Simulation summary

At the ωB97M-V/SMD//B3LYP-D4 level, Ge-Si bond breaking by H$_{3}$PO$_{4}$(aq) in SiGe modeled as a GeH$_{2}$(SiH$_{3}$)-SiH$_{3}$ cluster (reactants plus 3 explicit H2O, etchant conc. 1 M, direct non-adduct route) (remark: this method missed its lab check; the change with temperature is unreliable; ωB97M-V's barriers for Ge and SiGe are far above those from measured etch rates) shows a ΔG‡ at 80 °C (maximum rise in G from the reactants or any prior minimum) of 196.8 kJ/mol, a per-bond log10 TST rate (rate in s⁻¹) for 1 M etchant at T = 80 °C of -16.2, a ΔG‡ at 160 °C (maximum rise in G from the reactants or any prior minimum) of 212.5 kJ/mol and a per-bond log10 TST rate (rate in s⁻¹) for 1 M etchant at T = 160 °C of -12.7.
According to HSE06 on r2SCAN geometries, diamond (space group Fd-3m) doped with 1.56 at.% substitutional boron on carbon sites (2.8×10²¹ atoms/cm³) (non-SOC calculation, ordered array of neutral impurities, host at its undoped r2SCAN lattice constants) (remark: this method missed its lab check) has a computed doping-induced change in the separation of the host-like conduction and valence band edges of -0.209 eV.
At the RPBE-D3//r2SCAN+rVV10 level, atomic F adsorbed on GaN(0001), with three Cl for every four top Ga atoms (coverage 0.95 per nm², reacted: on 1 Ga, Cl came loose from the slab, and in the surface 5 Ga-Cl bonds opened and 3 Ga-Cl bonds formed) (remark: not checked against measurements; the slab has an unscreened polarization field; other products may be lower) shows an energy change on reactive adsorption of the gas-phase molecule (negative if exothermic) of -2.58 eV.
According to B3LYP-D4/C-PCM, the second intermediate in the aqueous cleavage of the Hf-O bond of Hf(OH)3-OSi(OH)3 (a cluster model of a silicate of Hf) by HF (3 further explicit waters, etchant at 1 mol/L, a path on which the metal first binds the new group; at this point: with the bond whole and a new group other than water on the metal) has a Hf(central)–O(leaving) bond length of 2.388 angstrom, a Hf-F bond length (entering group) of 2.016 angstrom and a ∠(new bond, bond to LG) of 84 deg.
According to rev-vdW-DF2//r2SCAN+rVV10, the etch step (*O)SiF3 + SF4(g) → *OSF3 + SiF4(g) (SF4 breaking the last Si-O back bond; once the site has reacted with 2 HF) on α-cristobalite SiO2(101) with 4.9 single silanols per nm² (1.63 nm² cell) (remark: not checked against measurements; a better way to the gas may need less) has an E$_{des}$ of the gaseous product of 0.19 eV.
At the HSE06-D3(BJ)//r2SCAN+rVV10 level, the reaction B(CH3)3(g) → B(CH3)2* + CH3* (dissociative adsorption) at the two atoms of one dimer (bare Ge and bare Ge) on otherwise H-covered Ge(001) with a (2×1) reconstruction (slab model with a 2.56 nm² lateral cell) (remark: not checked against measurements) shows a reactant adsorption energy (negative if bound) of -0.50 eV and an overall reaction energy, from the separated reactants to the product of -1.46 eV.
At the transition-state theory on PBEsol level, an isolated Cu adatom at an Co-alloyed B-type step edge on Cu(111) (Co in alternate edge sites) (remark: the same calculation in r2SCAN+rVV10 missed its lab check on barriers; the added element's arrangement is assumed) shows a hop-over (roll-over) step-descent rate per path at 25 °C of 74000 s⁻¹, a hop-over (roll-over) step-descent rate per path at 100 °C of 2.3e+06 s⁻¹, a hop-over (roll-over) step-descent rate per path at 250 °C of 1.2e+08 s⁻¹ and a hop-over (roll-over) step-descent rate per path at 400 °C of 1e+09 s⁻¹.
According to RPBE, an ordered alloy with Sc on 1 of 8 Al sites in AlN (space group P63mc) (wurtzite structure, neutral Al7ScN8 cell of symmetry P3m1, in tension along [0001], other stresses relaxed) has a true stress at 14.3% elongation of 30.2 GPa, a true stress at 15% elongation of 30.0 GPa and a true stress at 15.6% elongation of 29.7 GPa.
At the PBE0-D3(BJ)//ωB97X-D3(BJ) level, gaseous [InF3]2 (name: indium trifluoride dimer) (remark: not checked against measurements) shows a vertical ionisation energy (VIE) of 13.23 eV, an adiabatic ionization energy (AIE) including structural rearrangement of the cation of 11.88 eV, a vertical first electron affinity of 2.04 eV, an adiabatic electron affinity (anion optimises to a rearranged structure) of 3.01 eV and a VDE of the rearranged anion of 4.87 eV.
At the LDA on r2SCAN+rVV10 geometries level, a free-standing ZrO$_{2}$ slab (parent phase: polar orthorhombic Pca21, orientation: (111), cation layers: 3) (polar axis ∥ c, bare, relaxed in-plane cell, as-cut areas, +/− faces defined by as-cut P) (remark: not checked against measurements) shows a ΔE$_{bulk}$ of the parent phase relative to the m-phase (P21/c) of 40.1 meV per cation.
At the DFT-HSE06 level, V_O near the m-ZrO$_{2}$(001)/a-SiO$_{2}$ interface (layer: amorphous SiO$_{2}$, distance from interface 1: 4.9 Å, bonded atoms: 2 Si) (remark: one site in one model; a metastable level; this method missed its lab check) shows an E(+1/0) − E$_{V}$, with E$_{V}$ of amorphous SiO$_{2}$ of 1.80 eV and an E$_{c}$ − E(+1/0), amorphous SiO$_{2}$ of 5.67 eV.
According to HSE06 on r2SCAN+rVV10 geometries, monoclinic (P21/c) Hf0.5Zr0.5O2 with Al on 6.25% of the cation sites, Ge on 3.12% of the cation sites and compensating vacancies on 1.56% of the O sites (stress-free, one quasi-random Zr15Hf14Al2GeO63 cell) (remark: not checked against measurements) has a computed energy band gap (counting any defect levels) of 5.12 eV.
At the RPBE on rescaled r2SCAN geometries level, one oxygen atom introduced into the amorphous WN structure (avg. over cells, w/o ZPE) (remark: not checked against measurements; the glass itself settled at a site, which makes this unsure; a learned potential made the glass) shows a dissolution energy per atom from gaseous triplet O$_{2}$ at the most stable site of -2.00 eV.
At the r2SCAN with HSE06 band edges level, a carbon-for-oxygen substitution (CO) in wurtzite zinc oxide (space group P6$_{3}$mc, #186) (remark: an unsure finite-size correction) shows a ZPL position for electron capture by a center of charge +3 of 1.28 eV, a lattice relaxation energy for electron capture by the +3 charge state of 1.05 eV, an average phonon energy ⟨ħω⟩ for electron trapping at a defect of charge +3 of 40 meV, a S (Huang–Rhys, lower bound) for e⁻ capture at q = +3 of 26.1 and a classical barrier for electron capture by multiphonon emission at a center of charge +3 of 0.01 eV.
At the B2GP-PLYP-D3(BJ)//ωB97X-D3(BJ) level, the gas-phase dissociative ionization e⁻ + GeMe2Et → GeMeEt + CH3⁺ + 2 e⁻ (remark: not checked against measurements) shows a thermodynamic threshold energy at 0 K of 11.82 eV.
At the DFT-r2SCAN level, Ru substituting for Al at the Σ5 (210)[001] symmetric tilt grain boundary in L12 Al3Sc (substituting for Al 1.9 Å from the boundary plane, one solute atom per 1.12 nm²) (remark: not checked against measurements) shows a segregation energy from substitutional solution in the Al$_{3}$Sc bulk (negative when the solute is bound) of -0.95 eV.